DFT results

Task: estimate the OFR2 result for MnPd6Ta [P4/mmm] (pressurized to 10 GPa).
Answer: mean density of states in a window of roughly ±0.2 eV centred on EF 0.315 states/eV per atom, DOS spin polarization near EF 25.56 % and largest local magnetic moment (spin contribution) 4.009 μB